Calculated properties

| crystal | case | method | remark | core-level Ta 4f7/2 binding energy (from the Fermi level, calibrated to one measured line) [eV] | core-level Ta 4f7/2 binding-energy shift (relative to the substrate's own line) [eV] |
|---|---|---|---|---|---|
| clean Ta(110) surface | surface Ta atom (bonded to H and 10 Ta, and to C of the adsorbate; 0.2 Å above the adsorbate-free surface's top heavy atom; one of 2 alike) beside reacted Ru(EtCp)2 (split into C14H17Ru (on Ta) and H (on Ta)), coverage 0.81 per nm² | RPBE ΔSCF on r2SCAN+rVV10 geometries | its lab check passed, but had no case like this; other products may be lower | 22.03 | 0.47 |